Computed values

crystal, space group, case, theory, result
Ga6PAs5(010) slab, #8, 6.0 Å thick layer, GLLB-SC, theoretical band gap 0.98 eV
NiTa2O6 (nickel tantalate), #136, "(001) face, 18.0 Å thick layer", WC, maximum local spin moment 1.608 μ_B